We ran r2SCAN+U on Mn2Li2Si2O7 (No. 40) and found that its V/N is 11 Å3/atom.
When OsCd8Hg3Se12 (No. 1) is calculated with r2SCAN+rVV10, the V/N is 28 Å3/atom.
When PdBaTeO6 (No. 149) is calculated with DFT-r2SCAN, the calculated density is 5.63 g cm⁻³, the energy relative to the most stable decomposition products is -63 meV per atom and the atomisation energy per atom is 4.34 eV per atom.
When Sr2SeBr2 (No. 164) is calculated with an optimally tuned hybrid (PBE-based, with a spin-orbit correction), the theoretical difference between the minimum direct gap and the fundamental gap with the optimally tuned hybrid functional is 0.36 eV.
When a (110) slab of GaCrCo2 (No. 225) is calculated with DFT-r2SCAN, the E_ads(H) from r2SCAN is -1.03 eV, the E_ads of CH3 (r2SCAN) is -0.09 eV and the E_ads(H) − E_ads(CH3) (r²SCAN) is -0.94 eV.
We ran r2SCAN+U on MnBa2Ge2O7 (No. 113) and found that its calculated density is 4.85 g cm⁻³ and its energy relative to the most stable decomposition products is -26 meV per atom.
We ran derived from HSE06, and from the study of self-trapping (r2SCAN, with the carrier's self-interaction removed), with any spin-orbit correction on Li2BeGeO4 (I-4) and found that its theoretical band gap (including any spin-orbit correction) minus the self-trapped hole level depth is 4.20 eV.
When the (110) surface of SrIrP (P213) is calculated with DFT-r2SCAN, the surface energy γ is 1.2 J/m2.
When Pb2O3 (No. 14) is calculated with r2SCAN+rVV10, the mean sound velocity (Debye average) is 2.19 km s⁻¹, the longitudinal sound velocity along the fastest direction is 4.03 km s⁻¹, the minimum acoustic velocity v_min over all propagation directions is 1.63 km s⁻¹, the polycrystalline acoustic impedance is 37.2 MRayl and the amorphous limit of the lattice thermal conductivity at 300 K from the Cahill model is 0.65 W m⁻¹ K⁻¹.
We ran DFT-r2SCAN on Bi4Pt4CaBa2 (No. 71) and found that its magnetic moment per atom is 0.0 Bohr magnetons per atom.
When CdAg16B15Se32 (No. 82) is calculated with r2SCANh, the ΔH_f is -0.2 eV per atom.
When AlVO3 (R-3) is calculated with r2SCAN+U+rVV10, the modulus of rigidity (G) is 116 GPa and the E-modulus is 300 GPa.
We ran DFT-r2SCAN on Hf4N3 (No. 166) and found that its V/N is 13 Å3/atom.
We ran DFT-r2SCAN on an isolated Li impurity in InHf4N (No. 10) and found that its enthalpy of solution of Li is 0.57 eV, its solution enthalpy ΔH_sol of Li at the solid solubility limit is 0.80 eV and its ΔV_rel(Li) is -1.3 Å³.
When CuPd3Sc4 (No. 123) is calculated with DFT-r2SCAN, the ΔH_f is -0.8 eV per atom.
When AlHg2AgTe4 (No. 121) is calculated with r2SCAN+rVV10, the theoretical energy band gap is 0.5 eV.